Computed values

1. HgZn4S3Te2 in Cm, neutral Zn vacancy (next to 4 S), 30-atom cell: HSE calculated widest DOS gap near the Fermi level EF 1.813 eV, calculated highest occupied to lowest unoccupied eigenvalue gap 0.000 eV
2. PdCuAl2 in P4/mmm, neutral Cu-on-Al antisite defect, 32-atom cell: HSE N(E) within ~0.4 eV of EF 0.181 states/eV per atom
3. Cs2RuCl6 in Fm-3m, (110) surface, 3.6 Å film: r2SCAN+D3(BJ) (remark: doubtful: it includes the strain energy of another functional's geometry) specific surface energy 0.2 J m⁻²
4. TiV2NbO8 in Pm, S on the O site (site 4 of 8), 1 in 16: SOGGA11 N(E) within ~0.4 eV of EF 0.321 states/eV per atom, degree of spin polarisation around EF 41.16 %, net magnetic moment of the simulation cell (spin only) 4.556 Bohr magnetons, maximum spin magnetic moment on a single atom 1.228 Bohr magnetons
5. U2Fe2Sn in P4/mbm, (100) surface, 7.2 Å film: r²SCAN (remark: doubtful: it includes the strain energy of another functional's geometry) specific surface energy 1.4 J m⁻²
6. In5NP3As(0 1 0) in Cm, 4.0 Å film: HISS calculated minimum vertical band gap 2.823 eV
7. Pt10CdSbSi2 in I4/mmm: GGA-PBEsol volume per atom 16 Å³ per atom
8. Na2ThAs2 in P-3m1: MACE-MPA-0 (machine-learned potential) VRH shear modulus G 24.98 GPa, Young's modulus (Voigt–Reuss–Hill average) 63.70 GPa, elastic stiffness constant C11 87.32 GPa, elastic stiffness constant C12 36.16 GPa, elastic stiffness constant C13 31.42 GPa, elastic stiffness constant C33 60.32 GPa
9. MoCoNi2 in I4/mmm: GGA-PBEsol N(E) within ~0.2 eV of EF 0.995 states/eV per atom, mean Fermi speed 2.423 10⁵ m/s, VRH shear modulus G 117.5 GPa, Young's modulus (Voigt–Reuss–Hill average) 307.7 GPa, elastic stiffness constant C11 369.9 GPa, elastic stiffness constant C12 237.6 GPa
10. Na3LiI4 in Cmmm, Zn substituting for Na (site 2 of 2), 1 in 12: r²SCAN net magnetic moment of the simulation cell (spin only) 1 Bohr magnetons, maximum spin magnetic moment on a single atom 0.522 Bohr magnetons
11. MnCo2Se6 in C2/m, 2D slab, 1 layer: rVV10 N(E) within ~0.2 eV of EF 0.506 states/eV per atom, degree of spin polarisation around EF 9.87 %, maximum spin magnetic moment on a single atom 2.751 Bohr magnetons
12. Na4NpO5 in I4/m, neutral O vacancy (5-fold site), 30-atom cell: GGA-PBEsol largest displacement of a host atom 0.294 Å
13. La2PtPd2 in Immm, (010) surface, 13.3 Å film: r²SCAN N(E) within ~0.2 eV of EF 0.709 states/eV per atom
14. In5GaP4Sb2 in C222, neutral In vacancy (site 3 of 3), 24-atom cell: r²SCAN mean radial displacement of the defect's first coordination shell (positive outward) -0.150 Å, largest displacement of a host atom 0.199 Å
15. ZrTi3Co4Ge4 in Pm: r²SCAN N(E) within ~0.4 eV of EF 0.708 states/eV per atom, alloy formation enthalpy from the Pnma parent compounds ZrCoGe and TiCoGe 10.49 meV per atom
16. Zn2NBr(1 0 0) in Pna21, 15.5 Å film: SOGGA (remark: doubtful: it includes the strain energy of another functional's geometry) specific surface energy 0.7 J m⁻²
17. chalcopyrite In0.5Ga0.5Sb: LDA calculated highest occupied to lowest unoccupied eigenvalue gap 0.027 eV
18. WMoGe2Si2(1 1 0) in P4/mmm, 4.6 Å film: HSE12s+SOC N(E) within ~0.2 eV of EF 0.661 states/eV per atom
19. La3Pd2NiSn3 in P-62m: optPBE-vdW (remark: doubtful: it includes the strain energy of another functional's geometry) enthalpy of formation -0.9 eV/atom
20. SrCrNiP2 in F222: GGA-PBEsol N(E) within ~0.4 eV of EF 0.648 states/eV per atom
21. CrFeSb4(1 1 0) in P2/m, 5.5 Å film: GGA-PBEsol work function 4.3 eV
22. Ta2Mo(1 1 0) in I4/mmm, 9.1 Å film: r2SCAN+SOC work function 4.7 eV
23. Ge9C in R3m: GGA-PBEsol N(E) within ~0.4 eV of EF 0.098 states/eV per atom
24. Ta2Se3(0 1 0) in P21/m, 6.7 Å film: r²SCAN mean nearest-neighbour distance 2.482 Å, slab thickness between the outermost nuclei 6.101 Å, minimum nearest-neighbour distance 2.405 Å